First-principles data

According to r²SCAN+rVV10, AuCu3-type YPt3 (remark: without LO-TO splitting) has a top optical phonon of 202 cm-1.